Computed values

- hexagonal Ba3As2P (P-62m): Boltzmann equation in r²SCAN+rVV10 relative coherence contribution to the lattice thermal conductivity at 300 K (BTE, r2SCAN) 4.74 %, ratio of maximum to minimum directional lattice thermal conductivity at 300 K from the Boltzmann transport equation with the r2SCAN functional 1.01, lattice contribution to the thermal conductivity along the least conducting axis at 300 K, calculated by solving the BTE with the r²SCAN functional 2.57 W/m-K, ⟨Γ/ω⟩ (phonon BTE, r2SCAN, 300 K) 2.13 %, average κL at 300 K (BTE, r2SCAN) 2.58 W/m-K
- TiNbC2 (R-3m): r²SCAN theoretical density 6.39 g/cm³, decomposition energy ΔEd (compound minus competing phases) 7 meV atom⁻¹, E_coh 7.42 eV per atom, electronic DOS g(EF) 0.30 per eV per atom
- orthorhombic Sn3Te4 (Cmmm): r²SCAN B0 32 GPa
- triclinic Hf3ZrO8 (P1): HSE calculated lowest direct bandgap 5.57 eV, calculated electronic band gap Eg with SOC included 5.51 eV
- rhombohedral ZnInPSe (R3m): r²SCAN lattice thermal conductivity along the most conductive direction at 300 K (BTE, r2SCAN) 15.50 W/m-K
- Li4V7O12 (P21): r²SCAN+U cell volume per atom 9.3 Å^3/atom
- trigonal InSn2Te3 (P-3m1): r²SCAN, for the best-conducting or the mean polarisation threshold energy for interband transitions to give ε″ = 1 (most conductive or averaged polarisation) 0.33 eV
- In4Se3 (Pnnm): r²SCAN+rVV10, without spin-orbit coupling, averaged at 300 K, over all directions mean hole effective mass mh* 0.26 m0